DFT results

A Ni(La) center in hexagonal La2O3 (charge +1, spin 2, about Cs symmetry, nucleus: La with 7 O at 2.32 to 2.68 Å, 5.97 Å from the atom with the most spin) was studied in r2SCAN on HSE06 geometries (remark: hardly checked against measurements for such a metal; a lower, rearranged state exists; the isotropic part lacks core polarization), where its ¹³⁹La isotropic hyperfine coupling constant equals 1.16 MHz and its anisotropic HF constant b of ¹³⁹La (defined by A∥ = a + 2b) equals 6.90 MHz.